DFT-r2SCAN predicts that the •Si≡O3 defect near the interface of SiO₂ on Si-strained Si₀.₅Ge₀.₅(001) (3.6 Å into the amorphous SiO2 from interface 2, total charge 0, reaction: Si-H + HF → Si-F + H2) (remark: one path at one site in one model; the reactants have a lower arrangement; not checked against measurements) has a relative energy of the initial configuration (zero: neutral passivated defect alone + gaseous HF) of -0.01 eV.
RPBE predicts that a Si dangling bond (backed by three Si) near the interface of Al2O3 on Si(001) (0.5 Å into the Si from interface 2, the lower (001) face of Si against Al2O3, total charge 0, reaction: Si-H + HF → Si-F + H2) (remark: one path at one site in one model; not checked against measurements) has a relative energy of the initial configuration (zero: neutral passivated defect alone + gaseous HF) of 0.41 eV, a transition-state energy E_TS referenced to the isolated neutral passivated dangling bond and HF(g) of 1.43 eV, a final-state energy minus the summed energies of the separate neutral passivated site and gas-phase HF molecule of -0.22 eV and a reaction energy for infinitely separated reactants and products of -0.89 eV.